[HSE06] tetragonal La2TiN2Se2 in I4/mmm: atomic volume = 18.6 Å^3/atom
[rev-vdW-DF2] LuSe5 in Cmcm, -1.5% biaxial strain in the (010) plane: atomic volume = 26.0 Å^3/atom